{"formula": "CuHg2GaTe4", "sg": "I-42m, tetragonal", "xc": "SevenNet-0 (machine-learned potential)", "C44 [GPa]": 16.38, "maximum zone-centre vibrational frequency of the computational cell [1/cm]": 173.1, "isotropic Poisson ratio (VRH)": 0.371, "longitudinal sound velocity vl (polycrystalline) [km s⁻¹]": 2.879, "vt (polycrystal) [km s⁻¹]": 1.304, "Debye temperature from elastic constants [K]": 137.6}
{"formula": "Al2GeTe", "sg": "I-42d, tetragonal", "case": "(110)-oriented surface, 19.0 Å film", "xc": "HSE06 hybrid DFT", "calculated bandgap energy [eV]": 1.10}
{"formula": "Ba2CuO3", "sg": "Immm, orthorhombic", "case": "La_Ba center, 1 in 10", "xc": "HSE06 hybrid DFT", "remark": "doubtful: a missing or small moment may come from starting with too little spin, or none", "energy of substitution [eV]": -2.61}
{"formula": "WMoS3Se", "sg": "Pmc21, orthorhombic", "case": "2D slab, 3 layers", "xc": "rVV10", "cleavage energy Ecl [J m-2]": 0.50}
{"formula": "ScMnRh2", "sg": "Fm-3m, cubic", "xc": "SevenNet-l3i5 (machine-learned potential)", "formation energy [eV per atom]": -0.66}
{"formula": "Sc8Si3Te4Se", "sg": "R-3m, rhombohedral", "case": "neutral V_Sc center (next to 1 Se, 2 Si and 3 Te), 32-atom cell, from the pure elements", "xc": "GGA-PBEsol", "formation energy E_f [eV]": 3.08}
{"formula": "4Ha-niobium(IV) selenide", "case": "Rh_Nb center (site 2 of 3), 1 in 12", "xc": "HSE06+D3(BJ)", "average DOS within approximately ±0.4 eV of the Fermi level [states/eV per atom]": 0.471}
{"formula": "ordered Ba2.5Sr2.5Mg", "sg": "C2/m, monoclinic", "case": "Na_Sr center (13-fold site), 1 in 15", "xc": "GGA-PBEsol", "energy of substitution [eV]": 0.24}
{"formula": "La2P2SeS", "sg": "Pnma, orthorhombic", "xc": "GGA-PBEsol", "CBM effective mass [m_e]": 0.33}
{"formula": "Li2CuSbS4", "sg": "Pc, monoclinic", "xc": "GGA-PBEsol", "formation energy [eV per atom]": -0.65}
{"formula": "germanium disulphide", "sg": "I-42d, tetragonal", "case": "Bi_S center, 1 in 20", "xc": "r²SCAN+D3(BJ)", "energy of substitution [eV]": 1.65}
{"formula": "Ti2W", "sg": "I4/mmm, tetragonal", "xc": "r2SCAN meta-GGA", "average DOS within approximately ±0.2 eV of the Fermi level [states/eV per atom]": 1.599, "⟨vF⟩ [10⁵ m/s]": 2.726}
{"formula": "B2 RuAl", "sg": "Pm-3m", "case": "Li substituting for Al, 1 in 16", "xc": "PET-OMat-S (machine-learned potential)", "energy of substitution [eV]": 2.30}
{"formula": "Ti3Zn2Ga", "sg": "C2/m", "xc": "HSE06 hybrid DFT", "average DOS within approximately ±0.4 eV of the Fermi level [states/eV per atom]": 0.635}
{"formula": "Hf3Nb3Si2", "sg": "R-3", "xc": "MACE-MPA-0 (machine-learned potential)", "formation energy [eV per atom]": -0.37}
{"formula": "Cd5ZnSe3Te3", "sg": "P3m1, trigonal", "xc": "DFT-LDA", "calculated energy of the lowest unoccupied state relative to the highest occupied state [eV]": 0.038}
{"formula": "NaGeP", "sg": "R3m, rhombohedral", "case": "neutral Na_i center, 48-atom cell", "xc": "HSE06 hybrid DFT", "calculated maximum bandgap in the neighbourhood of the Fermi energy [eV]": 1.127, "calculated energy of the lowest unoccupied state relative to the highest occupied state [eV]": 0.000}
{"formula": "La2Pd5PtGa", "sg": "Cm, monoclinic", "xc": "GGA-PBEsol", "average DOS within approximately ±0.4 eV of the Fermi level [states/eV per atom]": 0.367, "enthalpy of mixing ΔH_mix from the C2/m end members La2Pt6Ga and La2Pd6Ga [meV per atom]": -7.414}
{"formula": "Rh4PdGa5", "sg": "P4/mmm, tetragonal", "case": "(101)-oriented surface, 11.6 Å film", "xc": "mBEEF", "E_vac − EF [eV]": 4.09}
{"formula": "LiH2N", "case": "neutral H vacancy in a sheet, 48-atom cell", "xc": "HSE06 hybrid DFT", "remark": "doubtful", "calculated maximum bandgap in the neighbourhood of the Fermi energy [eV]": 2.574}
{"formula": "CoGaGe", "sg": "P4/nmm, tetragonal", "case": "(100)-oriented surface, 7.8 Å film", "xc": "GGA-PBEsol", "average DOS within approximately ±0.2 eV of the Fermi level [states/eV per atom]": 0.610, "largest atomic spin magnetic moment [Bohr magnetons]": 0.000}
{"formula": "TaPd6Al", "sg": "P4/mmm, tetragonal", "case": "neutral Ta_Al center, 32-atom cell", "xc": "GGA-PBEsol", "average DOS within approximately ±0.4 eV of the Fermi level [states/eV per atom]": 0.522}
{"formula": "MnPdTe4", "case": "(010) film, about 8 Å thick ({11-20} on the underlying hexagonal axes), with Cd for the outermost Mn", "xc": "HSE06 hybrid DFT", "remark": "doubtful", "E_vac − EF [eV]": 4.55}
{"formula": "Zr3GeO", "sg": "Cmcm, orthorhombic", "case": "(110)-oriented surface, 10.1 Å film", "xc": "GGA-PBEsol", "E_vac − EF [eV]": 3.63}